the gas-phase reaction BiH2(NEt2) → BiH + HNEt2 | transition-state theory on ωB97M-V//PBE0-D3(BJ) (remark: not checked against measurements; the products need a change of spin) | decadic logarithm of k∞ in s⁻¹ at a temperature of 200 °C: -2.0 | decadic logarithm of k∞ in s⁻¹ at a temperature of 300 °C: 0.7 | decadic logarithm of k∞ in s⁻¹ at a temperature of 400 °C: 2.5